Q: What does r2SCAN give for In0.7Ti0.3O1.65 on a 4H-SiC substrate (remark: a learned potential made the glass)?
A: The insulator density is 5.661 g/cm³ and the insulator's optical permittivity is 4.396.

Task: estimate the r2SCAN with HSE06 band edges result for a Pd3Co gate electrode on ZrO2 (remark: a learned potential made the glass; doubtful).
Answer: hole barrier 3.105 eV

Q: What does r2SCAN+rVV10 with HSE06 band edges give for TiSi2(111) (Fddd) on SnO2(110) (P42/mnm) (remark: this method failed a lab check: a barrier's change between two metals on one substrate)?
A: The electron barrier is -0.25 eV and the hole barrier is 3.11 eV.

Task: estimate the r2SCAN+rVV10 with HSE06 band edges result for Fd-3m Si(100) on Pnma Sr2Si(100).
Answer: valence offset (film less substrate) -0.20 eV and conduction offset (film less substrate) 0.12 eV

Task: estimate the r2SCAN with hybrid band edges result for Sc0.7Er0.3O1.5 on a GaN substrate (remark: a learned potential made the glass; 4f levels left out).
Answer: hole barrier 1.058 eV

Task: estimate the r2SCAN result for the BP(001)/LaSi2 interface.
Answer: interface energy 0.19 J/m²

Q: What does r2SCAN+rVV10 give for CaTi2O4(001) (Cmcm) grown on Ca5P3O12F(10-11) (P63/m) (remark: this method failed a lab check: work of separation)?
A: The work of separation is 1.02 J/m².

Q: What does r2SCAN+rVV10 give for BeS(110) (F-43m) grown on ScAlN2(110) (Pmc21) [wurtzite (10-10)]?
A: The work of separation is 2.34 J/m², the shortest distance across is 1.66 Å and the interface dipole is 2.32 eV.

Task: estimate the r2SCAN result for BeO on an InAs substrate (remark: a learned potential made the glass; this method failed its lab check).
Answer: insulator density 2.383 g/cm³ and insulator's optical permittivity 2.650

Q: What does r2SCAN with HSE06 band edges give for the Si(110)/PtSi interface, with interfacial Ir (remark: this method failed its lab check)?
A: The electron barrier is 0.72 eV and the hole barrier is 0.40 eV.

Q: What does HSE06 give for Al- or In-site Mg at the In0.5Al0.5As-on-InP(001) interface (1.43×10¹⁴ cm⁻²)?
A: The segregation energy (from the interior of InP) is -0.07 eV, the segregation energy (from the interior of In0.5Al0.5As) is 0.02 eV and the partition energy (inside In0.5Al0.5As less inside InP) is -0.09 eV.

Task: estimate the dielectric-dependent PBE0 result for amorphous In0.8Hf0.2O1.6 on 4H-SiC (remark: a learned potential made the glass).
Answer: calculated insulator gap 3.188 eV

Task: estimate the r2SCAN+rVV10 result for C2/m TiO(20-1) on F-43m AlSb(100) (remark: this method failed a lab check: work of separation).
Answer: work of separation 1.53 J/m²

Task: estimate the r2SCAN+rVV10 with HSE06 band edges result for a bilayer with In2Se3-oct on top of Sb2Te2Se (remark: unreliable, as it has next to no gap; this method failed a lab check: barrier for holes).
Answer: hole barrier from the lower sheet into the upper 0.902 eV

Q: What does r2SCAN+rVV10 give for FePt(100) (P4/mmm) grown on ScGe(010) (Cmcm)?
A: The work of separation is 3.97 J/m², the shortest distance across is 2.46 Å and the contact potential is 1.92 eV.

Task: estimate the r2SCAN+rVV10 with HSE06 band edges result for a SrS(100) (Fm-3m)/SiGe(110) (F-43m) junction.
Answer: valence offset (film less substrate) -2.40 eV and conduction offset (film less substrate) 0.00 eV